DFT (PBE) gives the (11-20) surface of InGa2Sb2Bi (P3m1) (6.7 Å film) a calculated band-gap energy of 0.0 eV.

PBE+D3 predicts that the (11-20) surface of InAlN2 (P3m1) (5.0 Å film) (remark: doubtful: it includes the strain energy of another functional's geometry) has a surface energy per unit area of 1.7 J/m2.

DFT (PBEsol) gives delta′-Ti2N(001) surface (8.8 Å thick film) an electronic DOS in a window of about ±0.2 eV centered on the Fermi energy of 0.557 states/eV per atom.

MACE-MPA-0 (machine-learned potential) predicts that tetragonal Mg2CdZnO4(110) surface (P4mm) (8.8 Å thick film) has a surface energy per unit area of 0.5 J/m2.